- 4H-SiC, Pd_Si, 4H phase, h site of the Si sublattice, -1 charge state, spin moment 3 μB, excluding scattering by free carriers, isotropic average: HSE06 (partly with r2SCAN force constants) + T-matrix and Boltzmann transport (remark: the same calculation in r2SCAN missed its lab check on dopants that give free carriers; the defect's scattering is probably a little low; leaves out scattering by the defect's spin or reorientation; from a small supercell, whose images affect the defect strongly) lattice thermal conductivity at 300 K for a defect concentration of 1 × 10¹⁷ cm⁻³ 464 W m⁻¹ K⁻¹, κL at 300 K with 1 × 10¹⁸ defects/cm³ 429 W m⁻¹ K⁻¹, lattice thermal conductivity at 300 K for a defect concentration of 1 × 10¹⁹ cm⁻³ 334 W m⁻¹ K⁻¹, κL at 300 K with 1 × 10²⁰ defects/cm³ 170 W m⁻¹ K⁻¹